First-principles data

- GaAl3B2As4P2 (space group Cm): PBE+D3(BJ)+SOC (remark: doubtful: it includes the strain energy of another functional's geometry) mixing enthalpy with respect to Cm GaAl3B2P6 and Cm GaAl3B2As6 3.523 meV per atom